Simulation summary

Crystal; Space group; System; Method; Remark; E_form [eV]
ordered InP0.2As0.8; Cm; Va_In⁰ center (site 1 of 5), 30-atom cell, from the pure elements; DFT (LDA); doubtful: it includes the strain energy of another functional's geometry; 3.63
ZnTe; I-4m2; neutral Te-on-Zn antisite, under -1% of biaxial strain in the (001) plane, 32-atom cell, Te-rich; DFT (PBE); -; 1.71
gold gallium telluride AuGaTe2; P3m1; Va_Te⁰ center (next to 1 Au and 3 Ga), 36-atom cell, from the pure elements; PET-OMat-S (machine-learned potential); -; 1.27
scandium indium gallium oxide ScInGa2O6; P-3m1; Va_Ga⁰ center, 30-atom cell, from the pure elements; MACE-MPA-0 (machine-learned potential); -; 8.72